Zr3AlN (Cmcm) (+3% uniaxial strain along [010], other dimensions held) was studied in r²SCAN, where its near-Fermi-level density of states (DOS, window half-width ≈ 0.2 eV) equals 0.536 states/eV per atom, its total energy per atom referenced to zero strain equals 10.14 meV/atom and its uniaxial tensile stress (negative in compression) equals 5.931 GPa.
Ag2ScCaGe2 (P-3m1) was studied in LDA, where its near-Fermi-level density of states (DOS, window half-width ≈ 0.2 eV) equals 0.418 states/eV per atom.
Within MVS, Sn2InCuO6 (R3) (-4.5% uniaxial strain along [0001], other dimensions held) is found to have a near-Fermi-level density of states (DOS, window half-width ≈ 0.2 eV) of 0.732 states/eV per atom.
NiWSc (Imma) was studied in r²SCAN, where its near-Fermi-level density of states (DOS, window half-width ≈ 0.2 eV) equals 0.905 states/eV per atom, its near-EF spin polarization equals 17.39 % and its maximum atom-resolved spin moment equals 0.399 μ_B.